DFT results

* CoGa(110)/Cu3Al(100): r2SCAN+rVV10 separation work 3.31 J/m², shortest interatomic distance across the interface 2.47 Å, work function of CoGa minus that of Cu3Al 0.0847 eV
* CdCl2 on ZrNBr: HSE06 with r2SCAN's spin-orbit shift calculated energy gap of ZrNBr 2.58 eV, calculated energy gap of CdCl2 5.39 eV